First-principles data

With PW91, we obtain for La3YZr4O14 (R-3m) (remark: doubtful: it includes the strain energy of another functional's geometry) an energy of mixing from La2Zr2O7 and Y2Zr2O7 in the Fd-3m structure of 1.992 meV/atom.
With PBE, we obtain for rhombohedral lanthanum yttrium zirconium oxide LaY₃Zr₄O₁₄ (No. 166) an energy of mixing from La2Zr2O7 and Y2Zr2O7 in the Fd-3m structure of 3.110 meV/atom.